Ba3SrTaNbO9 (P3m1) by MACE-MPA-0+D3(BJ) (machine-learned potential) => formation enthalpy -3.1 eV/atom
Sn2CGe (R3m) by DFT-PBE => formation enthalpy 0.6 eV/atom
HfZrCN (R3m) by DFT-PBEsol => formation enthalpy -1.5 eV/atom
Sb2S3 (C2/m) by DFT (LDA) (remark: doubtful: it includes the strain energy of another functional's geometry) => formation enthalpy -0.3 eV/atom; vs experiment: Sb2S3 (Pnma): formation enthalpy -35.7 kcal/mol, or -0.31 eV/atom (291 K)